DFT-PBEsol gives the band of the Hf-Cl stretch of Cl bonded to Hf (the higher in wavenumber of 2 such; one mode per cell) at the reacting site after the step HfCl4 → HfCl3* + Cl* on p(2×2) buckled-dimer reconstruction of clean Si(100) (1.2 nm² cell) (remark: not checked against measurements; the product may have lower forms) an infrared intensity (per cell, field normal to the surface) of 18 km/mol.
DFT-PBEsol predicts that TiO2 in the rutile structure with Ti partially replaced by Ga and Ta (2 and 2, respectively, in 8 formula units) (lowest arrangement found, stress-free, space group Cm, the ideal rutile cell's axes a ≤ b, single domain at 0 K and fixed strain) (remark: the same calculation in r2SCAN+rVV10 missed its lab check; a very soft mode makes the permittivity uncertain along one axis; functionals disagree on whether it's polar; the cell is polar, so this may be a frozen ferroelectric's response; undoped rutile TiO2 comes out much too soft) has a mean static permittivity of 176, a static permittivity along a of 225, a static permittivity along b of 225 and a static permittivity along c of 77.1.